Calculated properties

compound, system, theory, remark, result
bare W(110), "reaction Si2Cl6 → Si(SiCl3)Cl2* + Cl* at a full inhibitor layer of (dimethylamino)trimethylsilane (bound by SiMe3(NMe2) → SiC5H14N* + ½ H2; 2.0 per nm²), 1.48 nm² cell, gas at 10 Pa", transition-state theory on r²SCAN+rVV10, "not checked against measurements; from a constrained structure, not a true saddle; other bonds change too; the inhibitors move aside, over an unknown barrier; the top may be a constrained point on the way into the layer; with estimated vibrations", "log10(net TOF / s⁻¹) at 250 °C, without competing reactions -5.4; log10(net TOF / s⁻¹) at 400 °C, without competing reactions -4.3; log10(net TOF / s⁻¹) at 550 °C, without competing reactions -3.5"
a-HfO₂ with 6.7 F/nm², "reaction [C6H7N]* + HfCl4 → [C6H7N]·HfCl4 at a full inhibitor layer of aniline (bound by aniline → aniline*; 3.3 per nm²), less one molecule per cell,, 1.19 nm² supercell, gas pressure 10 Pa", transition-state theory on rev-vdW-DF2//r²SCAN+rVV10, not checked against measurements; one patch of a glass that a learned potential made; the slab has a lower form; with estimated vibrations, "log10(net TOF / s⁻¹) at 150 °C, without competing reactions -1.1; log10(net TOF / s⁻¹) at 250 °C, without competing reactions -0.9; log10(net TOF / s⁻¹) at 350 °C, without competing reactions -0.9"
clean Ru(0001) surface, "reaction Al(iBu)3 → Al(iBu)2* + iBu* (Al(iBu)3 = triisobutylaluminium) at a full inhibitor layer of butanethiol (bound by BuSH → C4H9S* + ½ H2; 5.7 per nm²), 1.57 nm² supercell, gas pressure 10 Pa", transition-state theory on r²SCAN+rVV10, "not checked against measurements; a surface atom is drawn up, over an unknown barrier; from a constrained structure, not a true saddle; the final products' energy is unknown; the top may be a constrained point on the way into the layer; with estimated vibrations", "log10(net TOF / s⁻¹) at 150 °C, without competing reactions -83.5; log10(net TOF / s⁻¹) at 250 °C, without competing reactions -68.0; log10(net TOF / s⁻¹) at 350 °C, without competing reactions -57.5"
clean Mo(110) surface, "reaction Mo(CO)6 → Mo(CO)6* (between the inhibitors) at a full inhibitor layer of trimethylamine (bound by NMe3 → C3H8N* + ½ H2; 3.3 per nm²), 1.54 nm² supercell, gas pressure 10 Pa", transition-state theory on optB88-vdW//r²SCAN+rVV10, "not checked against measurements; from a constrained structure, not a true saddle; the top may be a constrained point on the way into the layer; the top may be too high; with estimated vibrations", "log10(net TOF / s⁻¹) at 150 °C, without competing reactions -0.4; log10(net TOF / s⁻¹) at 250 °C, without competing reactions -1.0; log10(net TOF / s⁻¹) at 350 °C, without competing reactions -1.3"
"native cobalt oxide, modelled as wurtzite CoO(0001) with 5.7 bridging OH/nm²", "reaction O-H* + Mo(NtBu)2(NMe2)2 → O-Mo(NtBu)2(NMe2)* + HNMe2 (Mo(NtBu)2(NMe2)2 = bis(tert-butylimido)bis(dimethylamido)molybdenum), 1.40 nm² supercell, gas pressure 10 Pa", transition-state theory on rev-vdW-DF2//r²SCAN+rVV10, this method missed its lab check on sticking probabilities; this method nearly closes the oxide's gap, "log10(net TOF / s⁻¹) at 150 °C, without competing reactions 4.2; log10(net TOF / s⁻¹) at 250 °C, without competing reactions 4.1; log10(net TOF / s⁻¹) at 350 °C, without competing reactions 3.3; log10(net TOF / s⁻¹) at 450 °C, without competing reactions 2.0"
clean Co(0001) surface, "reaction Ru(tmm)(CO)3 → Ru(tmm)(CO)2* + CO* (Ru(tmm)(CO)3 = tricarbonyl(trimethylenemethane)ruthenium) at a full inhibitor layer of (dimethylamino)trimethylsilane (bound by SiMe3(NMe2) → SiC5H14N* + ½ H2; 2.0 per nm²), 1.47 nm² supercell, gas pressure 10 Pa", transition-state theory on rev-vdW-DF2//r²SCAN+rVV10, "not checked against measurements; from a constrained structure, not a true saddle; the inhibitors move aside, over an unknown barrier; the product can fall back, so it assumes a further step that takes 1 s; the top may be a constrained point on the way into the layer; with estimated vibrations", "log10(net TOF / s⁻¹) at 150 °C, without competing reactions 1.2; log10(net TOF / s⁻¹) at 250 °C, without competing reactions 0.8; log10(net TOF / s⁻¹) at 350 °C, without competing reactions 0.4"
"amorphous Al2O3 with 7.2 OH per nm², carrying the product of O-H* + Ru(EtCp)(NC4H4) → O-Ru(EtCp)* + pyrrole", "reaction Ru(EtCp)* + H2 → RuH(EtCp)* + H* (with that H on an atom that held the fragment), 1.11 nm² cell, gas at 10 Pa", transition-state theory on rev-vdW-DF2//r²SCAN+rVV10, "not checked against measurements; one patch of a glass that a learned potential made; the precursor's own reaction is doubtful; the product can fall back, so it assumes a further step that takes 1 s; the reference surface relaxed to a lower form; the slab has a lower form", "log10(net TOF / s⁻¹) at 150 °C, without competing reactions -20.3; log10(net TOF / s⁻¹) at 250 °C, without competing reactions -18.5; log10(net TOF / s⁻¹) at 350 °C, without competing reactions -17.2; log10(net TOF / s⁻¹) at 450 °C, without competing reactions -16.3"
bare TiN(100), "reaction Co(CO)3(NO) → Co(CO)2(NO)* + CO*, 1.16 nm² cell, gas at 10 Pa", transition-state theory on rev-vdW-DF2//r²SCAN+rVV10, "this method missed its lab check on sticking probabilities; a structure isn't fully relaxed; from a constrained structure, not a true saddle; its electronic state is in doubt; the adsorbed molecule has a nearly broken bond; the product can fall back, so it assumes a further step that takes 1 s; with estimated vibrations", "log10(net TOF / s⁻¹) at 150 °C, without competing reactions 0.2; log10(net TOF / s⁻¹) at 250 °C, without competing reactions 0.3; log10(net TOF / s⁻¹) at 350 °C, without competing reactions -0.4; log10(net TOF / s⁻¹) at 450 °C, without competing reactions -2.4"
pristine (100) surface of TiC, "reaction Ru(EtCp)2 → C14H17Ru* + H* (by C-H scission; Ru(EtCp)2 = bis(ethylcyclopentadienyl)ruthenium) at a full inhibitor layer of butanethiol (bound by BuSH → C4H9S* + H*; 2.5 per nm²), 1.21 nm² supercell, gas pressure 10 Pa", transition-state theory on r²SCAN+rVV10, "not checked against measurements; an unconfirmed saddle; the product can fall back, so it assumes a further step that takes 1 s; with estimated vibrations", "log10(net TOF / s⁻¹) at 150 °C, without competing reactions -24.2; log10(net TOF / s⁻¹) at 250 °C, without competing reactions -22.2; log10(net TOF / s⁻¹) at 350 °C, without competing reactions -20.9"
"Si0.5Ge0.5(100), with OH on each dimer's Si and H on its Ge, on alternate sides of the row", "reaction O-H* + MoF6 → O-MoF5* + HF, 1.22 nm² cell, gas at 10 Pa", transition-state theory on r²SCAN+rVV10, this method missed its lab check on sticking probabilities; an electron probably moves on adsorption; one random arrangement of the alloy, "log10(net TOF / s⁻¹) at 150 °C, without competing reactions 4.2; log10(net TOF / s⁻¹) at 250 °C, without competing reactions 3.8; log10(net TOF / s⁻¹) at 350 °C, without competing reactions 3.2; log10(net TOF / s⁻¹) at 450 °C, without competing reactions 2.7"
clean Cu(110) surface, "reaction Ru(EtCp)2 → Ru(EtCp)* + EtCp* (Ru(EtCp)2 = bis(ethylcyclopentadienyl)ruthenium), 1.08 nm² supercell, gas pressure 10 Pa", transition-state theory on rev-vdW-DF2//r²SCAN+rVV10, this method missed its lab check on sticking probabilities; crowded by its periodic images; the saddle covers only part of the step; with estimated vibrations, "log10(net TOF / s⁻¹) at 150 °C, without competing reactions -3.0; log10(net TOF / s⁻¹) at 250 °C, without competing reactions -2.6; log10(net TOF / s⁻¹) at 350 °C, without competing reactions -2.3; log10(net TOF / s⁻¹) at 450 °C, without competing reactions -2.8"
amorphous SiO2 with 4.1 OH per nm², "reaction O-[C3H9Si]* + Ru(acac)3 → O-Ru(acac)2* + [C3H9Si]acac (Ru(acac)3 = tris(acetylacetonato)ruthenium) at a full inhibitor layer of (dimethylamino)trimethylsilane (bound by SiMe3(NMe2) + H* → SiC3H9* + C2H7N; 2.8 per nm²), less one molecule per cell,, 1.45 nm² cell, gas at 10 Pa", transition-state theory on HSE06-D3(BJ)//r²SCAN+rVV10, not checked against measurements; a higher saddle may lie on the way; crowded by its periodic images; one patch of a glass that a learned potential made; the slab has a lower form; with estimated vibrations, "log10(net TOF / s⁻¹) at 150 °C, without competing reactions -37.6; log10(net TOF / s⁻¹) at 250 °C, without competing reactions -31.3; log10(net TOF / s⁻¹) at 350 °C, without competing reactions -27.0"